DFT results

Q: What does r²SCAN give for titanium-site hafnium in TiTa6W (Pm-3) (1 in 4)?
A: The near-Fermi-level density of states (DOS, window half-width ≈ 0.4 eV) is 0.903 states/eV per atom.

Task: estimate the PBEsol result for Ta3Cd2 (I4/mmm).
Answer: near-Fermi-level density of states (DOS, window half-width ≈ 0.4 eV) 0.553 states/eV per atom

Task: estimate the PBEsol result for gold-site palladium (site 3 of 3) in NiAu3 (I4/mmm) (16.7% Pd).
Answer: near-Fermi-level density of states (DOS, window half-width ≈ 0.4 eV) 1.272 states/eV per atom

Q: What does r²SCAN give for gallium-site mercury (12-fold site) in Y7Ga3N2 (P2/m) (1 in 6)?
A: The near-Fermi-level density of states (DOS, window half-width ≈ 0.4 eV) is 0.409 states/eV per atom.